First-principles data

Task: estimate the PBE result for L12 LaPb3 (remark: doubtful: the k-mesh, or the interpolation on it, may be too coarse).
Answer: density of states N(E) averaged over approximately EF ± 0.2 eV 0.697 states/eV per atom and mean Fermi speed 4.969 10⁵ m/s

Task: estimate the PBE result for orthorhombic WP2 (uniaxial [010] strain of +1%).
Answer: density of states N(E) averaged over approximately EF ± 0.2 eV 0.188 states/eV per atom, E_strain 1.709 meV per atom and uniaxial normal stress (compression negative) 3.641 GPa

Q: What does PBEsol give for ZrTa2WC4 [Cmmm] (+3% biaxial strain in the (010) plane)?
A: The density of states N(E) averaged over approximately EF ± 0.2 eV is 0.335 states/eV per atom.

Task: estimate the PBEsol result for TiGe [P63/mmc].
Answer: density of states N(E) averaged over approximately EF ± 0.2 eV 0.273 states/eV per atom and mean Fermi speed 3.147 10⁵ m/s

Task: estimate the PBE result for IrCo2Ni [No. 156] (uniaxial [1-100] strain of +1%).
Answer: density of states N(E) averaged over approximately EF ± 0.2 eV 1.316 states/eV per atom, near-EF spin polarization -24.56 %, largest on-site spin moment 1.745 μ_B, E_strain 1.151 meV per atom and uniaxial normal stress (compression negative) 3.056 GPa

Task: estimate the PBE result for PbPdO2 [Imma] (+1.5% uniaxial strain along [001], other dimensions held) (remark: doubtful).
Answer: density of states N(E) averaged over approximately EF ± 0.2 eV 0.061 states/eV per atom

Q: What does PBEsol+SOC give for LiCdPtSn [No. 216]?
A: The density of states N(E) averaged over approximately EF ± 0.2 eV is 0.257 states/eV per atom and the mean Fermi speed is 9.589 10⁵ m/s.

Task: estimate the PBE result for SnZnO2 [No. 115].
Answer: density of states N(E) averaged over approximately EF ± 0.2 eV 0.036 states/eV per atom

Task: estimate the SCAN result for Al [No. 225].
Answer: density of states N(E) averaged over approximately EF ± 0.2 eV 0.371 states/eV per atom, mean Fermi speed 15.26 10⁵ m/s, G_VRH 22.15 GPa, E_VRH 60.74 GPa, elastic constant C11 107.9 GPa and elastic constant C12 63.99 GPa
Experiment gives it a shear modulus of 26 GPa (typical value), a Young's modulus of 68.9 GPa (fcc), a C11 of 107.3 GPa (fcc, single crystal, 298 K) and a C12 of 60.7 GPa (300 K).

Q: What does revPBE give for Hf2ZrCN2 [No. 164]?
A: The density of states N(E) averaged over approximately EF ± 0.2 eV is 0.269 states/eV per atom.

Q: What does PBEsol give for Na2NiO2 [No. 139] (remark: not the ground state; doubtful)?
A: The density of states N(E) averaged over approximately EF ± 0.2 eV is 0.194 states/eV per atom and the near-EF spin polarization is -99.98 %.

Task: estimate the r2SCAN+rVV10 result for AgIn [No. 166].
Answer: density of states N(E) averaged over approximately EF ± 0.2 eV 0.353 states/eV per atom and mean Fermi speed 12.04 10⁵ m/s

Task: estimate the r2SCAN+rVV10 result for B20 NiSi [No. 198].
Answer: density of states N(E) averaged over approximately EF ± 0.2 eV 0.310 states/eV per atom

Q: What does PBE give for ordered ScGaPSb0.5As0.5 [No. 25]?
A: The density of states N(E) averaged over approximately EF ± 0.2 eV is 0.137 states/eV per atom.

Q: What does PBE+D3(BJ) give for Ti2CS2 [I4/mmm] (on the lattice of Hf2CS2) (remark: doubtful)?
A: The density of states N(E) averaged over approximately EF ± 0.2 eV is 0.381 states/eV per atom.

Q: What does AM05 give for CuSbSe2 [No. 160]?
A: The density of states N(E) averaged over approximately EF ± 0.2 eV is 0.482 states/eV per atom and the mean Fermi speed is 4.108 10⁵ m/s.

Q: What does PBE give for GaAlNSb [No. 25]?
A: The density of states N(E) averaged over approximately EF ± 0.2 eV is 0.302 states/eV per atom and the mean Fermi speed is 7.266 10⁵ m/s.

Task: estimate the r²SCAN result for BaZrAl8 [No. 12] (under uniaxial strain of +3.6% in the [010] direction, other dimensions fixed).
Answer: density of states N(E) averaged over approximately EF ± 0.2 eV 0.362 states/eV per atom and uniaxial normal stress (compression negative) 3.355 GPa

Task: estimate the LDA result for NdRh3C [No. 221] (remark: doubtful).
Answer: density of states N(E) averaged over approximately EF ± 0.2 eV 2.792 states/eV per atom

Q: What does rev-vdW-DF2 give for HfMoN2 [No. 187] (at p = 5 GPa)?
A: The density of states N(E) averaged over approximately EF ± 0.2 eV is 0.304 states/eV per atom and the mean Fermi speed is 2.403 10⁵ m/s.

Q: What does PBEsol give for V2InC [No. 194] (under uniaxial strain of +3% in the [1-100] direction, other dimensions fixed)?
A: The density of states N(E) averaged over approximately EF ± 0.2 eV is 0.698 states/eV per atom, the E_strain is 11.19 meV per atom and the uniaxial normal stress (compression negative) is 8.794 GPa.

Task: estimate the PBE result for Pt [Fm-3m].
Answer: density of states N(E) averaged over approximately EF ± 0.2 eV 1.893 states/eV per atom and mean Fermi speed 4.003 10⁵ m/s

Task: estimate the PBEsol result for NbHfSi2 [No. 59].
Answer: density of states N(E) averaged over approximately EF ± 0.2 eV 0.420 states/eV per atom

Q: What does MS2 give for Ga3PAsSb [No. 156] (remark: doubtful)?
A: The density of states N(E) averaged over approximately EF ± 0.2 eV is 0.013 states/eV per atom.

Task: estimate the PBE result for IrNiSi [No. 216].
Answer: density of states N(E) averaged over approximately EF ± 0.2 eV 0.872 states/eV per atom and mean Fermi speed 3.454 10⁵ m/s

Q: What does WC give for SnGe [P2/c]?
A: The density of states N(E) averaged over approximately EF ± 0.2 eV is 0.435 states/eV per atom and the mean Fermi speed is 10.71 10⁵ m/s.

Task: estimate the vdW-DF-C09 result for Ni2AuSn [Cmcm] (-2.4% biaxial strain in the (001) plane).
Answer: density of states N(E) averaged over approximately EF ± 0.2 eV 0.530 states/eV per atom

Task: estimate the WC result for NiB [No. 63].
Answer: density of states N(E) averaged over approximately EF ± 0.2 eV 0.282 states/eV per atom and mean Fermi speed 4.800 10⁵ m/s

Q: What does PBEsol give for Ce2CuS4 [No. 139]?
A: The density of states N(E) averaged over approximately EF ± 0.2 eV is 1.840 states/eV per atom, the near-EF spin polarization is 94.41 % and the largest on-site spin moment is 0.769 μ_B.

Q: What does PBEsol give for Pt4Mn3Al [No. 229] (remark: not the ground state)?
A: The density of states N(E) averaged over approximately EF ± 0.2 eV is 0.569 states/eV per atom, the near-EF spin polarization is -34.19 %, the elastic constant C11 is 132.2 GPa, the elastic constant C12 is 220.3 GPa, the elastic constant C44 is 107.1 GPa and the largest on-site spin moment is 3.775 μ_B.

Task: estimate the revPBE result for MnCoB4 [No. 25] (ε_biax = -1.2% in the (001) plane).
Answer: density of states N(E) averaged over approximately EF ± 0.2 eV 0.264 states/eV per atom

Q: What does vdW-DF-cx give for CuAlNCl [No. 160]?
A: The density of states N(E) averaged over approximately EF ± 0.2 eV is 0.468 states/eV per atom.